{"formula": "C14 Laves phase Na2Ba", "sg": "P6_3/mmc", "case": "substitutional magnesium on the sodium site (Mg_Na) (site 1 of 2), 1 in 24", "xc": "optB88-vdW", "remark": "doubtful: it includes the strain energy of another functional's geometry", "energy of substitution [eV]": -0.15}
{"formula": "Ag1 Cd1 Cu1 Ge1 Se4", "sg": "I-4", "case": "substitutional thallium on the cadmium site (Tl_Cd), 1 in 4", "xc": "PBEsol", "energy of substitution [eV]": 0.89}
{"formula": "Ag2 Cu1 Sn1", "sg": "P4/mmm", "case": "substitutional palladium on the copper site (Pd_Cu), 1 in 8", "xc": "r²SCAN", "energy of substitution [eV]": -0.99}
{"formula": "TaNb2MoS8", "sg": "P-6m2", "case": "Sb substituting for Ta, 1 in 4", "xc": "MS-PBEl", "remark": "doubtful: it includes the strain energy of another functional's geometry", "energy of substitution [eV]": 4.59}
{"formula": "Pd3Ni4Ge4", "sg": "Imm2", "case": "Sb substituting for Ge (9-fold site), 1 in 12", "xc": "PBEsol", "energy of substitution [eV]": 0.73}
{"formula": "Al3 As4 In5 Sb4", "sg": "R3m", "case": "substitutional tellurium on the antimony site (Te_Sb) (site 4 of 4), 1 in 12", "xc": "MACE-MPA-0 (machine-learned potential)", "energy of substitution [eV]": -0.10}
{"formula": "Ba1 Pt2 Zn4", "sg": "P4_2/mnm", "case": "substitutional gold on the platinum site (Au_Pt), 1 in 8", "xc": "r²SCAN", "energy of substitution [eV]": 0.66}
{"formula": "C1 Co3 Zn1", "sg": "R-3m", "case": "substitutional gallium on the zinc site (Ga_Zn), 1 in 7", "xc": "r²SCAN", "remark": "doubtful: the cells may be in different spin or electronic states, so their differences needn't come from the stated change", "energy of substitution [eV]": -0.26}